Computed values

LiCa$_2$Mg$_3$Au$_6$ (Cmmm, orthorhombic) by DFT-LDA (remark: doubtful: it includes the strain energy of another functional's geometry) → alloy formation enthalpy from the P4/mmm parent compounds CaMgAu$_2$ and LiMgAu$_2$ 23.74 meV/atom